Simulation summary

aluminum diffusion along the CSL heterointerface of Ru(0001) and Ti-terminated TiN(111), matched at 16:13 surface cells, rotated by 13.9°, TiN strained by 0.3% and 0.3% by PBEsol (remark: the same calculation in r2SCAN missed its lab check; an idealized interface) → energy change on segregation from the lowest-energy site in bulk Ru (negative if energetically favourable) -0.32 eV
C diffusion along the coincidence interface of Ru(0001) with two sheets of graphene, matched at 13:16 surface cells, rotated by 13.9°, graphene strained by -1% and -1% by rev-vdW-DF2 (remark: the same calculation in r2SCAN missed its lab check; an idealized interface) → energy change on segregation from the lowest-energy site in bulk Ru (negative if energetically favourable) -0.22 eV
C diffusing along the (11-23)[1-100] STGB of hcp Ru by RPBE (remark: the same calculation in r2SCAN missed its lab check) → energy change on segregation from the lowest-energy site in bulk Ru (negative if energetically favourable) -1.06 eV